Computed values

Q: What does r²SCAN give for HfZrTiRh (Imm2) (remark: metallic, and in good metals electrons carry most of the heat)?
A: The bulk over shear modulus is 2.66, the longitudinal sound speed is 4.59 km/s, the transverse sound speed is 2.30 km/s, the mean sound speed is 2.58 km/s, the Debye temperature is 291 K and the minimum lattice thermal conductivity is 0.73 W/(m K).

Task: estimate the r²SCAN result for AgAsSe2 (P4mm).
Answer: field gradient Vzz (Ag) -0.93 ×10²¹ V/m², field gradient's asymmetry (Ag) 0.00, field gradient Vzz (As) -9.21 ×10²¹ V/m², field gradient's asymmetry (As) 0.00, quadrupole coupling size (As) 69.2 MHz and highest NQR line (As) 34.6 MHz

Q: What does r2SCAN+U give for Ac2FePuO8 (P-1)?
A: The volume is 15.2 Å³ per atom.

Task: estimate the r2SCAN+U result for CaLa7Mn8O24 (Pm-3m).
Answer: volume 11.8 Å³ per atom

Q: What does r²SCAN give for CsKBiF6 (P-31c)?
A: The quadrupole coupling size (K) is 2.58 MHz, the highest NQR line (K) is 1.29 MHz, the field gradient Vzz (Bi) is 6.31 ×10²¹ V/m², the field gradient's asymmetry (Bi) is 0.00, the quadrupole coupling size (Bi) is 64.3 MHz and the highest NQR line (Bi) is 10.7 MHz.

Task: estimate the r²SCAN result for WMoO6 (P21/c).
Answer: nearest neighbours (Mo–O) 1.90 Å and nearest neighbours (W–O) 1.90 Å

Task: estimate the r²SCAN result for Na2LiGaP2 (Ibam).
Answer: nearest neighbours (Ga–P) 2.42 Å, nearest neighbours (Li–P) 2.57 Å and nearest neighbours (Na–P) 2.94 Å

Task: estimate the r2SCAN+rVV10 result for C11H7ClN4O (P-1).
Answer: energy above hull 342 meV/atom, cohesive energy 5.19 eV/atom and density 1.63 g/cm³